First-principles data

Compound; Space group; Method; Density of states within about 0.4 eV of the Fermi energy [states/eV per atom]
Ni2CuSb; Fm-3m, no. 225; LDA; 0.523
Pd5Al6; C2/m, no. 12; HSE06; 0.253